| Formula | Case | Functional | Remark | Result |
|---|---|---|---|---|
| CH3CO adsorbed on the Ir(100) surface | - | rev-vdW-DF2 | this method missed its lab check | formation energy (against CH4(g), H2O(g) and H2(g)) 1.01 eV |
| HCO adsorbed on CO-precovered Mo(321) with 9.0 CO per nm² | surface cell area 1.11 nm² | r²SCAN+rVV10//rev-vdW-DF2 | the same calculation in rev-vdW-DF2 missed its lab check on clean surfaces; the layer rearranges into a higher form than its reference, and a lower one may exist; the layer has a lower arrangement that the search missed; the search may have missed a lower arrangement of the layer | formation energy (against CH4(g), H2O(g) and H2(g)) 0.86 eV; change in adsorption energy from the clean surface (positive if weaker) 0.64 eV |
| adsorbed SiH2I on the Si-terminated (111) surface of C54-phase TiSi2 at a C6H6 precoverage of 1.7 nm⁻² | surface cell area 1.82 nm² | optB88-vdW//rev-vdW-DF2 | the same calculation in rev-vdW-DF2 missed its lab check on clean surfaces | formation energy (against SiH4(g), HI(g) and H2(g)) -1.66 eV |
| CH3O adsorbed on CH3-precovered Ru(0001) with 5.9 CH3 per nm² | surface cell area 1.02 nm² | rev-vdW-DF2 | this method missed its lab check on clean surfaces | formation energy (against CH4(g), H2O(g) and H2(g)) 0.71 eV; change in adsorption energy from the clean surface (positive if weaker) 0.37 eV |
| CHCHCCHCH on the Al/Cu-terminated η2-CuAl(001) surface, with a the longest and b the shortest cell axis | - | optB88-vdW//rev-vdW-DF2 | the same calculation in rev-vdW-DF2 missed its lab check | formation energy (against CH4(g) and H2(g)) 5.49 eV |
| CN adsorbed on Rh(100) | - | optB88-vdW//rev-vdW-DF2 | the same calculation in rev-vdW-DF2 missed its lab check | formation energy (against CH4(g), NH3(g) and H2(g)) 1.44 eV |
| RuCl(CO) adsorbed on the Al/Ru-terminated RuAl(110) surface | - | r²SCAN+rVV10//rev-vdW-DF2 | the same calculation in rev-vdW-DF2 missed its lab check; the slab's lower magnetic state isn't used | formation energy (against Ru(s), CH4(g), H2O(g), HCl(g) and H2(g)) 0.62 eV |
| substitutional Ti at the Si site near the interface between SiO2 and the polar faces of 4H-SiC | 1.3 Å into the 4H-SiC from interface 2, the C face, (000-1), of 4H-SiC against SiO2, at a site bonded to 4 C, Fermi level at the VBM of 4H-SiC, against hcp Ti and Si | HSE06 | one site in one model; includes a wider rearrangement of the stack; its depth differs with its charge; a hybrid's energy for a metal is a doubtful reference; not checked against measurements | formation energy (charge -2) 6.56 eV |
| CH3CCH3 adsorbed on Al-terminated Ni2Al3(10-11) | - | RPBE//rev-vdW-DF2 | the same calculation in rev-vdW-DF2 missed its lab check | formation energy (against CH4(g) and H2(g)) 2.42 eV |